Computed values

BaCa3Rh6Cu2 [R3m, no. 160] / hybrid DFT (HSE06) / density of states within about 0.4 eV of the Fermi level: 0.633 states/eV per atom
Mn4CoRh7Al4 [P-43m, no. 215], using the Mn4CoCu7Al4 cell parameters / DFT (PBEsol) / mean distance to the nearest neighbour: 2.496 Å / mean distance from the Rh site to its 8 nearest neighbours: 2.524 Å
MnSn3O8 [R-3m, no. 166], using the MnPt3O8 cell parameters / rev-vdW-DF2 / net magnetic moment: 0.25 μB per atom
Ba4Ru2SO7 [C2/m, no. 12] / DFT (r2SCAN) / volume: 16.4 Å³ per atom